Simulation summary

HSE gives a Nb interstitial in c-elemental silicon (lowest formation energy configuration for each q) (remark: a charge isn't stable at this strain) a (0/-1) transition level above the valence band maximum under +2% biaxial (001) in-plane strain, for the lowest-energy orientation of 0.829 eV.